Compound, Space group, Case, Method, Remark, Result
Fe-Co-Ni compound FeCoNi2, #123, -, MEAM (force field), -, compression modulus 199 GPa
HgCd5S2Te4, #156, -, B1WC, -, calculated energy gap 0.76 eV
HgZn5Se6 (mercury zinc selenide), #21, -, optPBE-vdW, -, calculated minimum vertical band gap 0.590 eV
aluminum phosphide, #136, -1.5% biaxial strain parallel to (100), DFT-LDA, -, energy relative to the unstrained structure 2.730 meV atom⁻¹; ⟨σ∥⟩ (tension positive) -1.329 GPa
In7P2As4Sb, #160, -, r²SCAN, -, V/N 28.6 A^3/atom
ZnCd3S2Te2, Cm, -, PET-MAD-S 1.6+D3(BJ) (machine-learned potential), -, V/N 27.7 A^3/atom
Na3HgF6 (sodium mercury fluoride), #146, at 16 gigapascals, GGA-PBEsol, -, frequency of the lowest Γ-point optical mode (negative values denote imaginary frequencies) 50.86 cm⁻¹
TiPdSi (titanium palladium silicide), #187, in the ScPdSi lattice, r²SCAN, -, c-axis resistivity–mean free path product 16.79 10⁻¹⁶ Ω m²
KLiAgVTe4, #82, in the KNaLiVTe4 lattice, r²SCAN, -, frequency of the lowest Γ-point optical mode (negative values denote imaginary frequencies) 35.13 cm⁻¹
CsInBr3 (cesium indium bromide), #44, -4.5% biaxial strain parallel to (001), r²SCAN, -, calculated energy gap 3.05 eV
NiAs-type titanium monoselenide, -, -2% biaxial strain parallel to (11-20), r2SCAN+rVV10, -, calculated energy gap 0.00 eV
Cu-Pt compound Cu4Pt, #12, -, SevenNet-l3i5 (machine-learned potential), -, G_VRH 41.53 GPa; VRH-averaged elastic modulus E 115.1 GPa; elastic constant C11 215.1 GPa; elastic constant C12 139.2 GPa; elastic constant C13 151.8 GPa; elastic constant C33 191.5 GPa
In5PAs4, #119, -, SOGGA11, -, G_VRH 19.03 GPa; VRH-averaged elastic modulus E 51.35 GPa; elastic constant C11 87.24 GPa; elastic constant C12 34.85 GPa; elastic constant C13 48.70 GPa; elastic constant C33 71.38 GPa
Au-Cu-Sn compound AuCu4Sn, #216, -, r²SCAN, -, frequency of the lowest Γ-point optical mode (negative values denote imaginary frequencies) 54.12 cm⁻¹
Cs2InBiI6 (cesium indium bismuth iodide), #148, -, optB88-vdW, doubtful: it includes the strain energy of another functional's geometry, heat of formation -1.26 eV/atom
AgCuZnSiTe2Se2, #1, -, r²SCAN, -, hole effective mass (harmonic mean over directions) 0.316 m_0; highest zone-center phonon frequency of the computed cell 366.9 cm⁻¹; mixing enthalpy with respect to I-4 AgCuZnSiSe4 and I-4 AgCuZnSiTe4 12.36 meV atom⁻¹